With r2SCAN-D4//ωB97X-D3(BJ), we obtain for the process SI(g) + e⁻ → S⁺(g) + I(g) + 2e⁻ (remark: not checked against measurements) an Eth (thermochemical, 0 K) of 12.74 eV. Calculations on N on O's site next to interstitial Cu in α-quartz SiO2 (P3221) (charge +2, spin 1, about C1 symmetry, nucleus: Cu with 1 N at 1.85 Å and 2 O at 1.91 to 2.21 Å, part of the defect, 1.85 Å from the atom with the most spin) with r2SCAN on HSE06 geometries (remark: transition-metal guests' couplings missed their lab check; much of the isotropic part may be the PAW potential's error; the orbital term is left out, and may be large) yield an isotropic hyperfine coupling constant a_iso for ⁶³Cu of 300 MHz. With r2SCAN-D4//ωB97X-D3(BJ), we obtain for the gas-phase dissociative ionization e⁻ + Nb(OEt)3 → Nb(OEt)2⁺ + OEt + 2 e⁻ (remark: not checked against measurements; a structure keeps a stray imaginary mode) an Eth (thermochemical, 0 K) of 10.25 eV. With r2SCAN+rVV10//rev-vdW-DF2, we obtain for the reaction Al(C2H5)3Cl* → Al(C2H5)3* + Cl* on Al/Ir-terminated IrAl(110) (remark: this method puts whole depositions too far uphill; a bond is so stretched that an adsorbate may be little more than its pieces) an energy of reaction with all species adsorbed separately of -0.10 eV. Calculations on an ordered monolayer of the aminosilane C10H17NSi (O-H* + R-SiMe2(NMe2) → O-SiMe2R* + HNMe2, R = phenyl) on hydroxylated α-Al2O3(0001), with 15.3 bridging OH per nm² (3.41 molecules per nm², 2 per cell) with BEEF-vdW on rev-vdW-DF2 geometries (remark: this kind of calculation missed its lab check; such changes were mostly too negative; includes a rearrangement of the surface) yield a coating-induced vacuum level shift without band bending of 1.09 eV. With optB88-vdW on rev-vdW-DF2 geometries, we obtain for an ordered monolayer of the phosphonic acid C18H39O3P (R-PO(OH)2 → RPO3H* + ½ H2, R = octadecyl) on bare Ta(110) surface (4.35 molecules per nm², 1 per cell) (remark: this kind of calculation missed its lab check; such changes were mostly too negative; noisy by about 0.05 eV) a work function shift ΔΦ on coating of -2.43 eV. With LAK on r2SCAN geometries, we obtain for an O atom (bonded to 2 In, 1 Ga and 1 Zn at 1.88 to 2.37 Å) in non-crystalline In–Ga–Zn oxide with [In]:[Ga]:[Zn] = 4:2:3 (defect-free, quenched sample 3) (remark: such values missed their lab check; a learned potential made the glass) a C_Q(¹⁷O) of -1.97 MHz. With ωB97M-V//ωB97X-D3(BJ), we obtain for gaseous Ga(iPr)3 (name: triisopropylgallium) a Ga(4p) character of the attached electron's orbital at the anion's equilibrium geometry of 66 %, a Ga(4s) character of the attached electron's orbital at the anion's equilibrium geometry of 12 %, a C(2p) character of the attached electron's orbital at the anion's equilibrium geometry of 9 %, a H(1s) character of the attached electron's orbital at the anion's equilibrium geometry of 5 %, a contribution from outside the free atoms' occupied shells to the extra electron's orbital in the optimised anion of 5 % and an excess-electron orbital RMS radius (optimised anion) of 2.2 Å. With r2SCAN, we obtain for La/W co-doped orthorhombic Pbcn HfO2 with 6.25% La and 3.12% W on the cation sites (stress-free, one quasi-random Hf29La2WO64 cell) (remark: not checked against measurements) a shortest cell edge in the pseudocubic setting of 4.958 Å, a bpc (apc ≤ bpc ≤ cpc) of 5.240 Å and a longest pseudocubic lattice constant of 5.750 Å. Calculations on CaHgSn (P63mc) with r2SCAN yield an a-axis length of 4.833 Å and a unit-cell parameter c of 7.812 Å. With PBEsol ΔSCF on r2SCAN geometries, we obtain for the fluorine–vacancy complex (F(O)–V(In)) in cubic In2O3 (charge -2, on the In site with 6 O at 2.18 Å, atom: In with 5 O at 2.10 to 2.24 Å and 1 F at 2.21 Å, 2.2 Å from the defect) (remark: such values missed their lab check, which had only other elements) an In 3d core-level shift relative to the same site in the perfect crystal of -0.51 eV and an In 3d BE shift referenced to the mean over In sites in the pristine host of -0.50 eV. With r2SCAN, we obtain for Al on Si's site next to In on Si's site in diamond cubic Si (Fd-3m) (in its lowest form at each charge) (remark: the pair may not be bound) a relaxation volume at charge -2, Fermi level at the top of the valence band of 16.3 Å³, a relaxation volume in charge state -2 with the Fermi level at the conduction band minimum of 21.9 Å³, a dE_f/dε_∥ ((001) biaxial strain, tension positive, charge state -2, EF = E_VBM) of -124 meV/%, a strain derivative of the defect formation energy for uniaxial stress along [110] (tensile strain positive), charge state -2, EF at the VBM, minimum over defect orientations of -61 meV/% and a maximum strain derivative of the defect formation energy over orientations, uniaxial tension along [110], charge state -2, Fermi level at the VBM of -56 meV/%. With PBE0-D3(BJ), we obtain for the gas-phase reaction Al(N(CH3)2)2(iPr-amd) → Al(CH3CH(CH3)NC(CH2)NCH(CH3)CH3)(N(CH3)2) + HN(CH3)2 (iPr-amd: N,N'-diisopropylacetamidinate) (remark: the same calculation in ωB97M-V missed its lab check on main-group barriers; the saddle lies below the separated products) a ΔH‡(298 K), single step of 161.7 kJ/mol and an Eyring activation entropy at 298 K and 1 bar (single step) of -41 J/(mol K). With rev-vdW-DF2, we obtain for on Ir(111), the step Ir(CH3NC(CH3)NCH2)(a) → Ir(a) + CH3NC(CH3)NCH2(a) (remark: this method missed its lab check) an activation energy from the adsorbed reactant of 0.87 eV. With ωB97X-D3(BJ), we obtain for the gas-phase reaction Ru(C2H5)Cp(CO)2 + C6H5OH → Ru(OC6H5)(C2H5)(CO)2 + CpH (second reactant: a molecular model of a phenolic hydroxyl; surface modeled: an oxidised carbon mask, or a resist) (remark: the new group bends back onto the metal, which a surface may not allow) a Ru–O internuclear separation for the new bond in the first-listed product of 2.06 Å, a MBO of the newly formed Ru–O bond in product 1 of 0.50 and a Hirshfeld atomic charge of ruthenium in product 1 of 0.38 e. Calculations on one V atom on free-standing monolayer 1H-WSe2 with one Se vacancy in the upper face (where it lands from below) with r2SCAN+rVV10 (remark: this method missed its lab check) yield a z − z_mid, with z_mid the mid-plane of the sheet of -3.12 Å. Calculations on a substitutional fluorine impurity at the oxygen site (F(O)) in anatase (TiO2) (charge +1, atom: Ti with 5 O at 1.87 to 1.94 Å and 1 F at 2.20 Å, 2.2 Å from the defect) with HSE06 ΔSCF on r2SCAN geometries (remark: such values missed their lab check, which had only other elements) yield a ΔEB(Ti 2p) relative to the perfect crystal of 0.19 eV. Calculations on the reaction [C11H19O2]* + MoCl5 → Cl* + [C11H19O2]MoCl4 at a full inhibitor layer of 2,2,6,6-tetramethyl-3,5-heptanedione (enol) (bound by Hthd + NH2* → C11H19O2* + NH3; 1.7 per nm²), less one molecule per cell, on NH2/NH-terminated amorphous Si3N4 (4.3 NH2/nm², 4.3 NH/nm²) (1.16 nm² cell) with HSE06-D3(BJ)//r2SCAN+rVV10 (remark: not checked against measurements; a higher saddle may lie on the way; from a constrained structure, not a true saddle; its edge-sharing tetrahedra may be unusually reactive; its electronic state is in doubt; one patch of a glass that a learned potential made; the adsorbed precursor is ionized, so this holds only at about one per cell; the reference layer relaxed to a lower form; the slab has a lower form) yield an activation energy from the adsorbed state of 3.87 eV. With r2SCAN, we obtain for S at the Σ3 (111)[1-10] symmetric tilt grain boundary in fcc Rh (one solute atom per 0.75 nm²) (remark: only its sign was checked against measurements; the host has moments that may be an artifact) a Rice-Wang ΔW_sep per solute, no solute migration to a better surface site after cleavage (< 0 embrittling) of -2.12 eV and a Δ(2γ_int), solute left at its as-cleaved site of -0.45 J m-2. Calculations on a Ga atom (bonded to 4 O at 1.81 to 1.90 Å) in amorphous InGaZnO4 (cooled at 3 K/ps) (defect-free, quenched sample 3) with LAK on r2SCAN geometries (remark: such values missed their lab check; a learned potential made the glass) yield a C_Q(⁷¹Ga) of 16.7 MHz. With transition-state theory on r2SCAN+rVV10, we obtain for the reaction MoCl5 → MoCl4* + Cl* at a full inhibitor layer of butyltrihydroxysilane (bound by Si(nBu)(OH)3 → SiC4H11O3* + ½ H2; 5.4 per nm²) on clean W(110) surface (1.48 nm² cell, gas at 10 Pa) (remark: not checked against measurements; each molecule is taken to wait as the bound ion; from a constrained structure, not a true saddle; the adsorbed precursor is ionized, so this holds only at about one per cell; the final products' energy is unknown; the inhibitors move aside, over an unknown barrier; with estimated vibrations) a base-10 logarithm of the per-site net rate in s⁻¹ at 250 °C, assuming no competing reactions of -40.3, a base-10 logarithm of the per-site net rate in s⁻¹ at 400 °C, assuming no competing reactions of -29.0 and a base-10 logarithm of the per-site net rate in s⁻¹ at 550 °C, assuming no competing reactions of -23.7. With PBE0-D3(BJ)//ωB97X-D3(BJ), we obtain for the gas-phase ion-pair formation e⁻ + RuOCl2 → RuOCl⁺ + Cl⁻ + e⁻ (remark: not checked against measurements; a ground state's spin is unsure) an Eth (thermochemical, 0 K) of 9.16 eV. Calculations on 3C-SiC (F-43m) containing 3.0×10²¹ cm⁻³ of substitutional Bi_C (6.25% of the C sublattice) (periodic array of neutral dopants, at the undoped r2SCAN lattice, no spin-orbit coupling) with r2SCAN (remark: not checked against measurements) yield a doping-induced conduction band edge shift (aligned at the host cores) of -0.255 eV, a remaining spectral weight at the bottom of the conduction band of 93 % and an atom-projected weight of Bi at the conduction band edge EC of 5.9 %. With rev-vdW-DF2, we obtain for adsorbed AlCl on Mo(111) (remark: some starts fell apart, so it may be short-lived) a change in zero-point energy upon adsorption of 0.04 eV, a net QTAIM charge on the adsorbate of 0.03 e, a ΔWF on adsorption, 1.2 nm² per adsorbate of 0.21 eV and a highest harmonic vibrational frequency of the adsorbate of 329 cm-1. With r2SCAN + transition-state theory with r2SCAN vibrations, we obtain for the Ta monovacancy on the mixed Si–Ta termination of C40-phase TaSi2(11-20) (ideal cut, lowest-energy termination) (remark: this method missed its lab check on pure metals' adatoms; a lower path may exist; a lower form of the defect may exist; this ideal face wouldn't be stable in equilibrium) a base-10 logarithm of the defect diffusion coefficient (cm²/s) parallel to [001] at 300 °C of -33.5. Calculations on the gas-phase reaction TiH(OMe)3 → TiH(OMe)2 + OMe with a collision-limit estimate on CCSD(T)//PBE0-D3(BJ) (remark: not checked against measurements) yield an upper bound on log10(k∞/s⁻¹) at 200 °C of -28.7, an upper bound on log10(k∞/s⁻¹) at 300 °C of -20.2 and an upper bound on log10(k∞/s⁻¹) at 400 °C of -14.3. With B3LYP-D4/C-PCM with no outer waters, we obtain for the monoanion [WO2(C2H4NO2)(OH)2]⁻ in water solution (distorted octahedral, singlet, ligand bound by 1 amine N and 1 carboxyl O; ligand, in any protonation state: glycinate) a r(W–O_carboxyl) of 2.187 Å, a W–N(amine) distance of 2.388 Å, a shortest bond length from W to oxo of 1.746 Å, a longest bond length from W to oxo of 1.755 Å and a W–OH distance of 1.965 Å. With PBE0-D3(BJ)//ωB97X-D3(BJ), we obtain for gaseous AcOtBu (name: tert-butyl acetate) (remark: not checked against measurements; the ion is at best metastable) an adiabatic electron affinity (anion is a weakly bound complex of fragments) of -0.08 eV and a vertical electron detachment energy of the weakly bound anionic fragment complex of 2.87 eV. With B3LYP-D4/C-PCM with 12 explicit outer waters, we obtain for [Ta(O2)(OH)5]2- in aqueous media (pentagonal bipyramidal, singlet, ligand bound by 2 O; ligand, in any protonation state: peroxide) an average distance from tantalum to the oxygen donor atoms of the ligand of 2.040 Å, a mean Ta–O(hydroxido) bond length of 2.046 Å, a number of hydrogen bonds accepted from the solute by outer-shell water molecules of 2 and a number of H-bonds accepted by the solute from the outer waters of 10. With HISS, we obtain for H interstitial in amorphous In-Ga-Zn-O (In:Ga:Zn = 2:3:1) (mean over samples, Fermi level at the conduction band minimum, against ½H2) (remark: a learned potential made the glass; not checked against measurements) a minimum formation energy among the sites for charge +1 of -0.75 eV and a lowest formation energy over sites at charge -1, considering only hydride configurations at -1 of 0.15 eV. With rev-vdW-DF2//r2SCAN+rVV10, we obtain for the etch step (*Ge)2(*SiH)Ge(OH) + H2O(g) → (*Ge)2Ge(OH)2 + *SiH2 (H2O breaking the Ge-Si dimer bond) on Si0.5Ge0.5(100) (2×1) reconstruction with one H on each atom of the dimers (1.22 nm² cell) (remark: not checked against measurements; one random arrangement of the alloy) a ΔE_ads before reaction (negative if bound) of -0.45 eV and a reaction energy ΔEr from the isolated reactants to the product of -0.30 eV. With r2SCAN+rVV10//rev-vdW-DF2, we obtain for an adlayer of Me-amd on Sc/Si-terminated ScSi(010) (axes c < a < b) (1.6 nm² cell, Me-amd: N,N'-dimethylacetamidinate) (remark: not checked against measurements) a mean formation energy per adsorbate at 0.6 per nm², referenced to CH4(g), NH3(g) and H2(g) of 2.48 eV, a mean formation energy per adsorbate at 1.3 per nm², referenced to CH4(g), NH3(g) and H2(g) of 2.45 eV, a mean formation energy per adsorbate at 1.9 per nm², referenced to CH4(g), NH3(g) and H2(g) of 2.43 eV, a mean formation energy per adsorbate at 2.5 per nm², referenced to CH4(g), NH3(g) and H2(g) of 2.44 eV, a mean formation energy per adsorbate at 3.1 per nm², referenced to CH4(g), NH3(g) and H2(g) of 2.43 eV and a mean formation energy per adsorbate at 3.8 per nm², referenced to CH4(g), NH3(g) and H2(g) of 2.73 eV.